Within hybrid DFT (HSE06), arsenic on the gallium site near the Al2O3/In0.5Ga0.5As(110) interface (depth 0.9 Å into In0.5Ga0.5As from interface 2 (bottom In0.5Ga0.5As(110)/Al2O3 interface), bonded to 3 As and 1 O) (remark: one site in one model; one charge is only metastable; includes a wider rearrangement of the stack; not converged with the cell's size; this method missed its lab check) is found to have an Et − Ev (0/-1), In0.5Ga0.5As of 0.62 eV, a (0/-1) charge transition level below the CBM of In0.5Ga0.5As of -0.10 eV, a (0/-1) charge transition level above the VBM of amorphous Al2O3 of 3.90 eV and a (0/-1) charge transition level below the CBM of amorphous Al2O3 of 1.53 eV.